Calculated properties

1. V2Pd2AgAu (C2): r²SCAN (remark: doubtful: it includes the strain energy of another functional's geometry) energy relative to the composition-weighted average of VPdAu and VPdAg in their C2/c forms -77.27 meV/atom
2. V4Pd4Ag3Au (C2): r²SCAN (remark: doubtful: it includes the strain energy of another functional's geometry) energy relative to the composition-weighted average of VPdAu and VPdAg in their C2/c forms -45.84 meV/atom